Relaxed structures from a DFT study of B on Ga's site at the Ga core of the 30° Shockley partial in GaSb (F-43m)

They can include metastable forms and reference structures, such as a clean host or a free molecule. Learned potentials proposed many of the starting structures, and made any amorphous part.

The defect in the dipole's cell (BGa287Sb288), relaxed in r2SCAN:
576
Lattice="23.1983 -21.2788 1.0439 21.9976 21.2788 -0.9209 0 0 17.3492" pbc="T T T"
Sb 13.516 10.183 -0.388
Ga 31.092 11.022 -0.291
Sb 18.608 6.639 -0.197
Sb 26.134 6.622 -0.163
Ga 21.119 7.513 -0.163
Ga 28.625 7.506 -0.229
Sb 21.087 10.168 -0.176
Sb 28.595 10.153 -0.226
Ga 23.594 11.047 -0.171
Ga 16.042 11.06 -0.248
Sb 16.067 13.726 -0.217
Ga 26.094 14.586 -0.163
Sb 23.738 3.088 -0.069
Ga 18.68 3.985 -0.125
Ga 26.242 3.971 -0.088
Sb 23.593 13.704 -0.132
Ga 18.592 14.601 -0.143
Sb 26.121 17.242 -0.083
Sb 18.654 17.26 -0.054
Ga 21.178 18.156 -0.025
Ga 16.465 0.448 0.059
Ga 23.842 0.435 0.055
Sb 14.021 -0.486 0.151
Ga 14.039 -3.15 0.307
Ga 29.067 -3.093 0.261
Sb 31.691 -7.5 0.433
Sb 34.221 -3.871 0.432
Ga 11.612 -6.839 0.505
Ga 34.209 -6.559 0.534
Sb 11.63 -4.224 0.512
Sb 9.088 -7.615 0.652
Ga 6.611 -3.139 0.775
Ga 36.756 -3.006 0.936
Sb 6.65 -0.459 0.935
Ga 4.214 0.477 1.047
Sb 44.59 -0.456 1.183
Ga 42.114 0.45 1.249
Sb 4.562 3.12 1.305
Sb 36.914 -0.349 1.409
Ga 7.12 3.986 1.375
Sb 7.179 6.649 1.478
Ga 37.228 4.067 1.68
Sb 37.352 6.698 1.662
Ga 9.716 7.501 1.691
Sb 12.362 3.043 1.831
Ga 32.388 7.485 1.843
Ga 12.256 11.102 1.753
Ga 14.869 3.976 1.949
Sb 14.812 6.636 1.862
Sb 29.886 6.642 1.929
Sb 32.36 10.14 1.855
Sb 17.311 10.18 1.934
Sb 10.369 -0.68 2.006
Ga 30.019 3.997 2.022
Sb 22.378 6.626 2.015
Ga 17.33 7.52 1.956
Ga 24.879 7.505 2.005
Sb 24.843 10.158 1.994
Ga 27.342 11.034 1.951
Ga 19.827 11.057 1.989
Sb 19.839 13.715 2.029
Sb 27.333 13.685 1.986
Ga 22.351 14.598 2.047
Sb 32.523 -0.429 2.121
Sb 19.952 3.092 2.067
Sb 27.524 3.095 2.088
Sb 34.692 3.325 2.062
Ga 22.456 3.972 2.078
Sb 22.4 17.255 2.137
Ga 24.908 18.151 2.114
Sb 25.15 -0.446 2.213
Ga 20.102 0.443 2.242
Ga 27.645 0.443 2.173
Ga 22.76 -17.264 2.347
Sb 17.614 -0.451 2.289
Ga 12.737 0.435 2.263
Sb 20.255 -18.163 2.381
Sb 22.832 -14.608 2.43
Ga 25.343 -13.723 2.441
Ga 22.833 -6.636 2.441
Sb 22.778 -3.982 2.371
Ga 17.755 -3.106 2.396
Ga 25.282 -3.098 2.375
Ga 17.848 -13.708 2.496
Sb 17.85 -11.061 2.522
Sb 25.369 -11.064 2.473
Ga 20.349 -10.175 2.475
Ga 27.884 -10.183 2.519
Sb 20.331 -7.522 2.457
Sb 27.88 -7.522 2.492
Ga 15.313 -6.671 2.538
Sb 15.275 -4.015 2.484
Sb 30.355 -3.971 2.475
Ga 32.861 -3.045 2.528
Ga 30.394 -6.633 2.575
Ga 10.339 -3.27 2.616
Sb 32.942 -11.096 2.685
Ga 12.848 -10.237 2.666
Sb 12.836 -7.594 2.698
Sb 35.476 -7.495 2.739
Ga 34.788 0.737 2.67
Ga 7.831 -6.727 2.828
Sb 7.845 -4.082 2.889
Ga 38.005 -6.636 2.982
Ga 8.112 0.448 2.995
Sb 38.055 -3.97 3.073
Ga 40.608 -3.119 3.168
Sb 3.047 -0.459 3.221
Ga 0.573 0.456 3.287
Sb 40.878 -0.464 3.402
Ga 38.413 0.412 3.505
Sb 8.431 3.065 3.53
Sb 38.538 3.099 3.735
Ga 10.999 3.883 3.923
Sb 10.995 6.575 3.893
Ga 36.063 7.481 3.851
Sb 13.517 10.183 3.95
B 33.611 4.164 3.991
Sb 33.59 6.474 3.979
Ga 13.515 7.503 4.004
Ga 31.1 11.037 4.021
Sb 31.457 3.216 4.13
Sb 18.6 6.632 4.141
Ga 28.638 7.515 4.109
Sb 28.6 10.165 4.108
Ga 16.038 11.069 4.089
Sb 16.057 13.737 4.12
Sb 16.156 3.09 4.161
Ga 18.672 3.975 4.215
Ga 26.223 3.97 4.228
Sb 26.145 6.625 4.169
Ga 21.112 7.511 4.175
Sb 21.087 10.168 4.159
Ga 23.594 11.05 4.166
Sb 23.604 13.708 4.203
Ga 18.583 14.603 4.201
Ga 26.109 14.593 4.172
Sb 26.157 17.252 4.25
Ga 31.352 0.496 4.308
Sb 23.729 3.088 4.255
Sb 18.635 17.261 4.297
Ga 21.156 18.155 4.319
Sb 21.4 -0.452 4.396
Sb 28.869 -0.396 4.391
Ga 16.296 0.444 4.427
Ga 23.887 0.437 4.371
Sb 23.99 -18.159 4.512
Ga 26.515 -17.262 4.526
Ga 21.509 -3.105 4.528
Sb 13.795 -0.48 4.544
Ga 19.021 -17.263 4.568
Sb 19.086 -14.607 4.644
Sb 26.593 -14.604 4.614
Ga 21.585 -13.717 4.607
Sb 21.604 -11.059 4.639
Ga 24.111 -10.172 4.637
Sb 24.1 -7.513 4.618
Ga 19.067 -6.658 4.626
Ga 26.612 -6.628 4.645
Sb 19.017 -4.001 4.561
Sb 26.569 -3.967 4.566
Ga 14.011 -3.13 4.646
Ga 29.08 -3.055 4.606
Ga 29.118 -13.724 4.68
Sb 29.157 -11.059 4.702
Ga 16.578 -10.219 4.702
Sb 16.572 -7.561 4.691
Sb 14.088 -11.148 4.797
Ga 31.683 -10.175 4.825
Sb 31.699 -7.497 4.768
Ga 11.549 -6.66 4.849
Sb 34.244 -3.87 4.766
Ga 34.219 -6.557 4.868
Sb 11.525 -3.989 4.863
Sb 9.078 -7.592 4.979
Ga 6.671 -3.151 5.105
Ga 36.805 -3.05 5.247
Sb 6.915 -0.482 5.212
Ga 34.881 0.738 5.164
Ga 4.415 0.45 5.338
Sb 44.503 -0.455 5.554
Ga 42.024 0.453 5.635
Sb 4.59 3.109 5.632
Sb 37.162 -0.423 5.693
Ga 7.134 3.978 5.694
Sb 34.743 3.317 5.842
Sb 7.19 6.644 5.803
Ga 37.276 4.071 5.879
Sb 37.368 6.701 5.993
Ga 9.723 7.5 6.022
Ga 32.381 7.491 6.138
Ga 12.256 11.103 6.09
Sb 12.322 3.024 6.188
Sb 14.799 6.62 6.205
Sb 32.357 10.144 6.157
Ga 14.849 3.952 6.294
Ga 30.019 3.996 6.263
Sb 22.38 6.626 6.348
Sb 29.883 6.643 6.276
Ga 17.321 7.51 6.292
Ga 24.881 7.504 6.335
Sb 17.307 10.173 6.267
Sb 24.842 10.156 6.329
Ga 19.826 11.05 6.325
Ga 27.341 11.03 6.289
Sb 27.327 13.679 6.329
Sb 32.765 -0.359 6.427
Sb 19.957 3.093 6.401
Sb 27.519 3.097 6.379
Ga 22.46 3.973 6.411
Sb 19.843 13.708 6.361
Ga 22.355 14.596 6.379
Ga 24.917 18.156 6.437
Ga 20.129 0.443 6.536
Ga 27.593 0.445 6.543
Sb 22.409 17.254 6.463
Sb 17.648 -0.456 6.558
Sb 25.113 -0.448 6.573
Sb 20.234 -18.161 6.726
Ga 22.746 -17.262 6.693
Sb 22.775 -3.983 6.711
Ga 17.758 -3.11 6.718
Ga 25.277 -3.099 6.712
Sb 22.825 -14.606 6.77
Ga 17.858 -13.7 6.826
Ga 25.336 -13.714 6.781
Sb 25.371 -11.055 6.809
Ga 20.352 -10.172 6.812
Sb 20.329 -7.52 6.799
Sb 27.892 -7.509 6.828
Ga 22.831 -6.637 6.78
Sb 15.278 -4.02 6.801
Sb 30.386 -3.944 6.807
Ga 12.569 0.418 6.763
Sb 17.854 -11.054 6.861
Ga 27.888 -10.172 6.858
Ga 15.32 -6.675 6.859
Ga 30.411 -6.613 6.906
Ga 32.898 -3 6.853
Sb 32.943 -11.098 7.02
Ga 12.848 -10.241 6.958
Sb 12.84 -7.6 6.956
Sb 35.471 -7.496 7.08
Ga 10.308 -3.266 7.141
Ga 7.824 -6.738 7.171
Ga 37.999 -6.637 7.33
Sb 7.82 -4.096 7.261
Sb 38.04 -3.971 7.435
Ga 40.584 -3.108 7.52
Sb 3.102 -0.452 7.481
Ga 7.938 0.474 7.501
Ga 0.625 0.457 7.564
Sb 10.291 -0.673 7.753
Sb 40.757 -0.445 7.797
Ga 38.269 0.489 7.948
Sb 8.39 3.087 7.888
Sb 38.443 3.149 8.059
Ga 33.643 4.017 8.217
Sb 10.984 6.581 8.235
Ga 36.11 7.564 8.181
Ga 10.976 3.894 8.273
Sb 33.626 6.666 8.306
Ga 13.509 7.503 8.343
Sb 13.516 10.182 8.286
Ga 31.093 11.022 8.339
Sb 28.596 10.151 8.445
Ga 16.042 11.059 8.425
Sb 16.175 3.087 8.496
Sb 31.184 3.128 8.478
Ga 18.679 3.986 8.547
Ga 26.24 3.972 8.547
Sb 18.607 6.64 8.476
Sb 26.134 6.623 8.507
Ga 21.119 7.514 8.51
Ga 28.626 7.503 8.453
Sb 21.087 10.169 8.498
Ga 23.594 11.047 8.503
Sb 16.067 13.725 8.453
Sb 23.593 13.704 8.542
Ga 18.592 14.6 8.531
Ga 26.094 14.586 8.511
Ga 31.409 0.486 8.56
Sb 23.737 3.089 8.585
Sb 26.119 17.242 8.591
Sb 18.655 17.258 8.62
Ga 21.178 18.156 8.65
Sb 21.349 -0.446 8.744
Sb 28.918 -0.442 8.688
Ga 16.465 0.449 8.732
Ga 23.841 0.436 8.721
Sb 24 -18.16 8.84
Sb 14.021 -0.486 8.823
Ga 18.967 -17.267 8.899
Ga 26.524 -17.265 8.852
Sb 26.597 -14.607 8.941
Ga 21.574 -13.724 8.947
Sb 19.008 -3.986 8.9
Sb 26.559 -3.982 8.9
Ga 21.502 -3.099 8.865
Ga 29.07 -3.091 8.938
Sb 19.071 -14.61 8.985
Ga 29.124 -13.736 9.01
Sb 21.6 -11.066 8.976
Sb 29.157 -11.067 9.036
Ga 16.593 -10.185 9.04
Ga 24.107 -10.18 8.975
Sb 16.569 -7.534 9.031
Sb 24.098 -7.522 8.954
Ga 19.063 -6.641 8.966
Ga 26.609 -6.64 8.98
Ga 14.038 -3.15 8.978
Sb 14.097 -11.067 9.133
Sb 31.692 -7.5 9.106
Sb 34.229 -3.875 9.108
Ga 31.68 -10.179 9.16
Ga 11.613 -6.839 9.173
Ga 34.21 -6.561 9.21
Sb 11.63 -4.224 9.182
Sb 9.088 -7.616 9.304
Ga 6.61 -3.139 9.448
Ga 36.773 -3.035 9.608
Sb 6.649 -0.459 9.61
Ga 4.212 0.477 9.722
Sb 44.588 -0.455 9.857
Ga 42.111 0.449 9.922
Sb 4.558 3.119 9.982
Sb 36.929 -0.391 10.086
Ga 7.116 3.985 10.051
Sb 7.177 6.648 10.153
Ga 37.3 4.055 10.299
Sb 37.351 6.693 10.334
Ga 9.714 7.499 10.366
Ga 12.255 11.098 10.428
Sb 12.363 3.043 10.507
Sb 34.817 3.219 10.458
Sb 14.813 6.636 10.537
Ga 32.364 7.558 10.477
Sb 32.347 10.194 10.501
Ga 14.872 3.976 10.624
Sb 29.889 6.635 10.611
Ga 17.331 7.52 10.63
Sb 17.31 10.181 10.609
Ga 27.345 11.035 10.623
Sb 10.369 -0.681 10.679
Sb 19.956 3.094 10.737
Sb 27.471 3.088 10.736
Ga 22.463 3.973 10.744
Ga 29.953 3.981 10.674
Sb 22.378 6.626 10.687
Ga 24.88 7.503 10.678
Sb 24.846 10.157 10.666
Ga 19.828 11.056 10.665
Sb 19.839 13.715 10.704
Sb 27.335 13.685 10.658
Ga 22.351 14.598 10.723
Sb 32.522 -0.437 10.808
Ga 27.627 0.435 10.84
Sb 22.399 17.255 10.812
Ga 24.907 18.151 10.789
Sb 25.136 -0.453 10.883
Ga 12.737 0.434 10.937
Ga 20.104 0.445 10.914
Sb 20.225 -18.163 11.044
Ga 22.737 -17.267 11.017
Sb 22.773 -3.986 11.043
Ga 25.275 -3.105 11.047
Sb 17.616 -0.448 10.961
Sb 22.825 -14.612 11.104
Ga 25.337 -13.728 11.115
Sb 25.365 -11.069 11.146
Ga 20.35 -10.176 11.147
Sb 20.33 -7.522 11.13
Ga 22.831 -6.64 11.113
Ga 17.758 -3.101 11.069
Ga 17.844 -13.707 11.17
Sb 17.853 -11.058 11.196
Ga 27.881 -10.188 11.193
Sb 27.876 -7.528 11.166
Ga 15.316 -6.662 11.211
Ga 30.392 -6.64 11.249
Sb 15.276 -4.008 11.156
Sb 30.353 -3.98 11.15
Ga 32.863 -3.054 11.204
Ga 12.853 -10.225 11.336
Ga 10.341 -3.272 11.289
Ga 34.807 0.719 11.335
Sb 32.94 -11.099 11.359
Sb 12.838 -7.583 11.368
Sb 35.476 -7.501 11.414
Ga 7.835 -6.735 11.493
Sb 7.847 -4.088 11.557
Ga 38.009 -6.652 11.658
Sb 38.063 -3.991 11.749
Ga 8.111 0.445 11.669
Ga 40.611 -3.125 11.844
Sb 3.044 -0.459 11.896
Ga 0.568 0.455 11.962
Sb 40.883 -0.47 12.077
Ga 38.416 0.393 12.181
Sb 8.43 3.063 12.204
Sb 38.52 3.084 12.413
Ga 36.112 7.557 12.523
Ga 10.999 3.881 12.598
Sb 10.994 6.573 12.567
Sb 13.516 10.181 12.625
Ga 33.626 4.155 12.662
Sb 33.594 6.765 12.654
Ga 13.515 7.501 12.679
Ga 31.097 11.048 12.696
Sb 16.162 3.091 12.836
Sb 31.208 3.085 12.825
Sb 18.602 6.632 12.816
Sb 26.143 6.625 12.844
Ga 21.115 7.509 12.85
Ga 28.636 7.517 12.784
Sb 21.089 10.167 12.834
Sb 28.6 10.167 12.783
Ga 23.598 11.048 12.841
Ga 16.039 11.066 12.767
Sb 16.057 13.733 12.802
Ga 26.112 14.592 12.846
Sb 23.721 3.088 12.929
Ga 18.68 3.976 12.89
Ga 26.211 3.971 12.901
Sb 23.606 13.707 12.877
Ga 18.582 14.601 12.877
Sb 26.159 17.251 12.924
Ga 23.884 0.437 13.045
Ga 31.274 0.404 12.984
Sb 18.634 17.259 12.976
Ga 21.155 18.154 12.996
Sb 28.805 -0.459 13.064
Sb 21.398 -0.449 13.07
Ga 16.3 0.446 13.102
Sb 23.971 -18.159 13.185
Ga 19.002 -17.273 13.247
Ga 26.501 -17.265 13.201
Sb 19.021 -3.99 13.235
Sb 26.543 -3.997 13.24
Ga 21.512 -3.101 13.202
Sb 13.797 -0.477 13.219
Sb 19.076 -14.615 13.319
Sb 26.588 -14.608 13.288
Ga 21.576 -13.725 13.282
Sb 21.597 -11.067 13.314
Ga 24.103 -10.184 13.312
Sb 24.088 -7.528 13.292
Ga 26.598 -6.652 13.32
Ga 19.078 -6.643 13.301
Ga 14.013 -3.126 13.321
Ga 29.049 -3.103 13.281
Ga 29.114 -13.728 13.355
Sb 29.153 -11.063 13.377
Ga 16.606 -10.181 13.376
Sb 16.585 -7.532 13.365
Sb 31.696 -7.503 13.443
Sb 34.244 -3.88 13.442
Sb 14.121 -11.089 13.471
Ga 31.679 -10.181 13.5
Ga 11.551 -6.656 13.523
Ga 34.217 -6.566 13.543
Sb 11.527 -3.986 13.537
Sb 9.078 -7.584 13.653
Ga 6.676 -3.16 13.779
Ga 36.812 -3.078 13.922
Sb 6.917 -0.489 13.886
Ga 34.896 0.716 13.852
Ga 4.416 0.447 14.012
Sb 44.501 -0.456 14.231
Ga 42.022 0.452 14.313
Sb 4.587 3.107 14.303
Sb 37.174 -0.46 14.366
Ga 7.132 3.977 14.367
Sb 7.189 6.642 14.477
Ga 37.329 4.059 14.602
Sb 37.36 6.696 14.669
Ga 9.721 7.499 14.696
Sb 34.861 3.201 14.794
Ga 12.255 11.101 14.765
Sb 12.324 3.024 14.863
Sb 14.8 6.619 14.88
Sb 29.881 6.638 14.946
Ga 32.356 7.567 14.852
Sb 17.308 10.172 14.944
Sb 32.344 10.201 14.861
Ga 14.852 3.952 14.968
Ga 29.942 3.985 14.97
Sb 22.381 6.626 15.025
Ga 17.322 7.509 14.968
Ga 24.882 7.501 15.013
Sb 24.845 10.155 15.006
Ga 19.827 11.048 15
Ga 27.344 11.031 14.965
Sb 19.844 13.707 15.037
Sb 27.328 13.68 15.005
Sb 32.746 -0.377 15.083
Sb 19.963 3.094 15.081
Sb 27.463 3.087 15.079
Ga 22.468 3.972 15.095
Ga 22.356 14.595 15.054
Sb 22.41 17.253 15.137
Ga 24.919 18.155 15.111
Sb 17.651 -0.453 15.234
Ga 20.132 0.444 15.214
Ga 27.576 0.434 15.223
Sb 25.099 -0.457 15.25
Sb 20.214 -18.161 15.414
Ga 22.73 -17.266 15.373
Sb 22.819 -14.609 15.445
Sb 22.768 -3.988 15.387
Ga 17.76 -3.106 15.394
Ga 25.269 -3.108 15.388
Ga 12.57 0.418 15.439
Ga 17.851 -13.704 15.503
Ga 25.331 -13.719 15.456
Sb 17.854 -11.055 15.536
Sb 25.366 -11.061 15.485
Ga 20.351 -10.175 15.489
Ga 27.884 -10.179 15.534
Sb 20.327 -7.522 15.475
Sb 27.886 -7.518 15.503
Ga 15.323 -6.666 15.537
Ga 22.828 -6.642 15.456
Sb 15.28 -4.012 15.477
Sb 30.375 -3.958 15.48
Ga 32.887 -3.013 15.523
Ga 12.852 -10.228 15.638
Sb 12.842 -7.588 15.634
Ga 30.405 -6.624 15.582
Sb 32.942 -11.099 15.695
Sb 35.47 -7.497 15.756
Ga 10.31 -3.267 15.817
Ga 7.829 -6.746 15.855
Sb 7.824 -4.102 15.941
Ga 37.998 -6.639 16.012
Sb 38.035 -3.972 16.123
Ga 40.58 -3.108 16.197
Sb 3.103 -0.453 16.156
Ga 0.626 0.456 16.239
Ga 7.939 0.472 16.174
Sb 10.292 -0.674 16.429
Sb 40.755 -0.444 16.476
Ga 38.269 0.497 16.616
Sb 8.391 3.086 16.559
Sb 38.448 3.154 16.8
Ga 10.976 3.894 16.946
Sb 10.984 6.581 16.909
Ga 36.108 7.564 16.858
Sb 33.624 6.668 16.979
Ga 13.509 7.504 17.017
Sb 31.178 3.124 17.149
Ga 33.642 4.019 17.059
Ga 31.403 0.481 17.222
Sb 16.176 3.087 17.172
Sb 21.35 -0.447 17.424
Sb 28.914 -0.445 17.36
Sb 24.003 -18.16 17.512
Ga 26.526 -17.265 17.524
Ga 21.502 -3.099 17.543
Ga 18.972 -17.266 17.611
Sb 26.598 -14.608 17.616
Ga 21.575 -13.724 17.624
Sb 24.096 -7.523 17.63
Ga 19.063 -6.641 17.641
Sb 19.008 -3.987 17.577
Sb 26.556 -3.984 17.575
Sb 19.071 -14.61 17.661
Ga 29.125 -13.736 17.685
Sb 21.599 -11.066 17.653
Sb 29.157 -11.067 17.712
Ga 16.593 -10.186 17.714
Ga 24.106 -10.18 17.652
Sb 16.569 -7.534 17.706
Ga 26.607 -6.641 17.655
Sb 14.097 -11.067 17.809
Ga 31.68 -10.179 17.836
